Calculated properties

| Formula | Method | Remark | E_form (neutral, W-rich, α-Mn reservoir) [eV] | E_form (neutral, Se-rich, α-Mn reservoir) [eV] |
|---|---|---|---|---|
| vacancy–substitutional complex V_Se–Mn_W in a freestanding 2H-WSe2 sheet | r2SCAN+rVV10 | a lower bound, as the guest's own compounds aren't counted; not checked against measurements | 2.54 | 1.72 |